Formula & Space group & Theory & Result \\
\hline
tetragonal Ag1 Pd1 Zn1 & I4mm & PBEsol & elastic constant C13 134.6 GPa; elastic constant C33 145.7 GPa; elastic constant C44 73.56 GPa; Poisson's ratio (Hill average) 0.380; longitudinal speed of sound in a polycrystal 4.248 km/s; transverse speed of sound in a polycrystal 1.869 km/s \\
trigonal Li1 Rh1 S2 & P3̄m1 & LDA & elastic constant C13 45.35 GPa; elastic constant C33 89.89 GPa; elastic constant C44 36.97 GPa; Poisson's ratio (Hill average) 0.268; longitudinal speed of sound in a polycrystal 5.364 km/s; transverse speed of sound in a polycrystal 3.021 km/s \\
tetragonal Cu1 In1 Ni2 & I4̄m2 & PBEsol & elastic constant C13 148.0 GPa; elastic constant C33 198.1 GPa; elastic constant C44 76.53 GPa; Drude plasma energy (mean over directions) 5.573 eV; Drude plasma energy (in the basal plane) 5.122 eV; Drude plasma energy (along c) 6.380 eV \\
tetragonal Fe1 Mn1 Ru4 Ti2 & I4/mmm & PBEsol & elastic constant C13 172.6 GPa; elastic constant C33 369.7 GPa; elastic constant C44 129.8 GPa; largest spin moment on one atom 3.036 μB; Poisson's ratio (Hill average) 0.289; longitudinal speed of sound in a polycrystal 6.413 km/s \\